Simulation summary

1. CsCdAs (P6₃/mmc): HSE06 hybrid DFT calculated smallest valence-to-conduction band separation at the same k-point 0.55 eV, calculated band gap including spin-orbit coupling 0.44 eV
2. Ba₄GeSb₄ (P4̄3n): HSE06 hybrid DFT calculated smallest valence-to-conduction band separation at the same k-point 0.93 eV
3. Li₂Ge₂(AsO₆)(AsO₄) (R3): HSE06 hybrid DFT calculated smallest valence-to-conduction band separation at the same k-point 4.25 eV
4. BeGe₄O₉ (P6₃): HSE06 hybrid DFT calculated smallest valence-to-conduction band separation at the same k-point 3.97 eV, calculated band gap including spin-orbit coupling 3.97 eV, crystallographic density Dx 6.08 g/cc, E_compound − E_competing phases 147 meV/atom
5. Tb5O4F7 (Aem2): HSE06 hybrid DFT (remark: 4f levels left out) calculated smallest valence-to-conduction band separation at the same k-point 6.29 eV
6. Pb3BiAuS5 (Cm): HSE06 hybrid DFT calculated smallest valence-to-conduction band separation at the same k-point 1.27 eV
7. Ga₂Se₃ (Cmc2₁): HSE06 hybrid DFT calculated smallest valence-to-conduction band separation at the same k-point 1.16 eV, calculated band gap including spin-orbit coupling 1.12 eV; vs experimental value: Ga2Se3 (α, sphalerite, F-43m): smallest direct gap = 2.1 eV; Ga2Se3 (β, Cc): band gap = 2.04 eV (77 K, indirect, electroabsorption)
8. LiCu₃HfTiO₆ (C2): HSE06 hybrid DFT calculated smallest valence-to-conduction band separation at the same k-point 2.84 eV, crystallographic density Dx 5.98 g/cc